## O vacancy in the vicinity of the a-SiO2/a-La2O3 interface, 5.9 Å into the amorphous SiO2 from interface 1, total charge 0, reaction: Si-Si + HF → Si-F + H-Si
r2SCAN+rVV10 results
remark: one path at one site in one model; an end point may not be fully relaxed; not checked against measurements
energy of the initial state relative to the neutral site alone and HF in the gas: -0.41 eV
energy of the transition state relative to the neutral site alone and HF in the gas: 0.54 eV
energy of the final state relative to the neutral site alone and HF in the gas: -2.25 eV